First-principles data

Calculations on tetragonal ordered BiSb2O4Br0.5Cl0.5 (#139) with SevenNet-l3i5 (machine-learned potential) yield a lowest optical-branch frequency at the BZ center (negative for an imaginary mode) of 42.13 cm-1.

With PET-OMat-S (machine-learned potential), we obtain for monoclinic Ni5PtCoMn3 (#6) a VRH shear modulus G of 68.59 GPa, an aggregate Young's modulus Y (VRH) of 181.7 GPa, a Voigt-Reuss-Hill Poisson ratio ν_VRH of 0.325, a polycrystalline P-wave velocity of 5.218 km/s, a speed of sound (shear waves, polycrystal) of 2.659 km/s and a Debye temperature from elastic wave velocities of 385.4 K.

With WC+SOC, we obtain for tetragonal IrCr (#123) a mean density of states in a window of roughly ±0.2 eV centred on EF of 0.960 states/eV per atom and an avg. Fermi velocity vF of 4.096 10⁵ m/s.

Calculations on tetragonal ordered Zr0.5Ti0.5O2 (#113) (+2% [001] uniaxial strain, lateral dimensions fixed) with r2SCAN+rVV10 yield a mh* (harmonic average over directions) of 2.106 m0, an energy relative to the unstrained structure of 6.525 meV atom⁻¹ and a longitudinal stress in uniaxial tension (+) or compression (−) of 9.324 GPa.

Calculations on cubic SnCuAu2 (#225) with PET-MAD-S 1.6 (machine-learned potential) yield a V/N of 17.6 A^3/atom.

Calculations on orthorhombic AgAuSc2 (#51) with r²SCAN yield a theoretical electronic band gap of 0.00 eV.

With HSE06, we obtain for monoclinic ordered Be2MgSe0.5Te2.5 (#8) (at 1 GPa) a theoretical electronic band gap of 2.90 eV.

With SevenNet-0 (machine-learned potential), we obtain for CdHg3Te4 (I-42m) a C44 of 13.43 GPa, a Voigt-Reuss-Hill Poisson ratio ν_VRH of 0.373, a polycrystalline P-wave velocity of 2.576 km/s, a speed of sound (shear waves, polycrystal) of 1.160 km/s and a Debye temperature from elastic wave velocities of 117.0 K.

Calculations on Ir3PtPd3Al (C2/c) with r²SCAN yield a Debye temperature from elastic wave velocities of 346.8 K.

Calculations on tetragonal La2BaO2 (#139) with r²SCAN yield a V/N of 34.7 A^3/atom.

Calculations on orthorhombic ordered NaGaSe0.5Te1.5 (#42) (+2.4% biaxial strain in (010), no Poisson relaxation) with LDA yield an electron effective mass of 0.24 m0.

With PBEsol, we obtain for BaSr2Ag4 (Immm) a lowest optical-branch frequency at the BZ center (negative for an imaginary mode) of 43.72 cm-1.

Calculations on C14H14N4O6 (P-1) (+1.2% uniaxial strain along [010]) with r2SCAN+D3(BJ) yield an electron effective mass of 4.44 m0.

When unstrained Bi2O3 (β, tetragonal, P-421c) is measured, the band gap is 2.58 eV. With evGW0@r2SCAN, we obtain for α-Bi2O3 (ε_[100] = +1%, uniaxial) a theoretical lowest direct bandgap of 3.595 eV.

With HSE06, we obtain for cubic TiYF6 (#225) (+1% isotropic strain within the (110) plane) a magnetization M of 0.12 μ_B/atom.

Calculations on hexagonal Ga3Nb4 (#191) (ε_[1-100] = +1%, uniaxial) with HSE06 yield a mean density of states in a window of roughly ±0.2 eV centred on EF of 0.468 states/eV per atom.

With r²SCAN, we obtain for tetragonal NaGeO (#139) an E_f of -1.13 eV per atom.

With PBEsol, we obtain for orthorhombic ordered Cd0.75Hg0.25Se (#25) an a-axis lattice constant of 4.321 Å, a lattice parameter b of 8.636 Å, a unit-cell edge length c of 6.094 Å, a density of 6.234 g/cm³ and a nearest-neighbor distance averaged over all atoms of 2.640 Å.

Calculations on trigonal Zn2CdSe3 (#156) (lattice fixed to that of CdZn2S3) with HSE06 yield a theoretical lowest direct bandgap of 2.053 eV.

Calculations on monoclinic Fe3MoB4 (#8) with MACE-MPA-0 (machine-learned potential) yield a speed of sound (shear waves, polycrystal) of 4.091 km/s and a Debye temperature from elastic wave velocities of 662.5 K.

With PBEsol, we obtain for orthorhombic Sc3Al5 (#65) a Debye temperature from elastic wave velocities of 539.9 K.

With PET-OMat-S (machine-learned potential), we obtain for rhombohedral ordered Sn0.4Ge0.6S0.4Se0.6 (#160) an E_f of -0.29 eV per atom.

With PET-MAD-S 1.6 (machine-learned potential), we obtain for cubic Ti3Te (#223) (ε_[001] = -1%, uniaxial) a V/N of 17.2 A^3/atom.

With HSE06, we obtain for ScBiO4 (Cmmm) (-0.5% biaxial strain in the (010) plane) an a-axis lattice constant of 6.687 Å, a lattice parameter b of 7.003 Å, a unit-cell edge length c of 3.255 Å, a density of 6.928 g/cm³, a nearest-neighbor distance averaged over all atoms of 2.072 Å and a d_min(O–first shell) of 2.037 Å.